Computed values

We ran r²SCAN on Cs2P2SO5 (Imm2, No. 44) (remark: doubtful: the cell and its end members may not have kept one structure) and found that its CsPS3–CsPO3 mixing energy (Immm endmembers as reference) is 39.91 meV per atom.
When NiB4 (R-3m, No. 166) is calculated with HSE, the calculated band gap is 0.0 eV.
When SrIrRhSe6 (P312, No. 149) is calculated with HISS, the density of states within about 0.2 eV of the Fermi energy is 0.312 states/eV per atom.
When InGa2PAs2 (Cm, No. 8) is calculated with HSE, the calculated Eg^dir is 1.228 eV.
We ran r²SCAN on CdBi2HfO6 (R3) (remark: doubtful) and found that its harmonic average of the effective mass of holes over crystal directions is 1.898 m₀.
When ScBiSe (P4/nmm, No. 129) is calculated with LDA, the average volume per atom is 24 A^3/atom.
We ran HSE on PtCu2Zn3 (P4/mmm, No. 123) and found that its formation energy per atom is -0.3 eV atom⁻¹.
We ran GGA-PBEsol on Rh8CuAu (P4/m, No. 83) and found that its calculated band gap is 0.0 eV.
When CaRh2TlSi (I4mm, No. 107) (P = 5 GPa) is calculated with PBEsol+DMFT, the maximum long-time d-shell magnetic moment in the paramagnetic phase is 0.000 μ_B, the maximum instantaneous local moment of a d shell is 1.126 μ_B and the QP mass enhancement is 1.048.
When Y2In2GaN5 (R-3m, No. 166) (-2.25% (10-10) biaxial strain) is calculated with HSE, the calculated band gap is 2.5 eV.
We ran r2SCAN+SOC on HfCuSn (P63mc, No. 186) and found that its formation energy per atom is -0.3 eV atom⁻¹.
We ran SOGGA on CdHfN2 (R-3m, No. 166) and found that its formation energy per atom is -0.8 eV atom⁻¹.
When Zn4S3O (P-43m, No. 215) is calculated with PET-OMAD-S (machine-learned potential), the average volume per atom is 17 A^3/atom.
We ran PET-OMat-S (machine-learned potential) on Li2BaSe2 (P-3m1, No. 164) and found that its average volume per atom is 26 A^3/atom.
When Al3NP2 (P63mc, No. 186) (P = 7.5 GPa) is calculated with PET-OMAD-S (machine-learned potential), the average volume per atom is 16 A^3/atom.
We ran r²SCAN on ReIr3 (P63/mmc, No. 194) and found that its formation energy per atom is -0.1 eV atom⁻¹.